Simulation summary

Formula; Space group; Method; Remark; Highest Γ-point phonon frequency [cm^-1]
Al7Sn3; C2/m; DFT-PBEsol; without LO-TO splitting; 239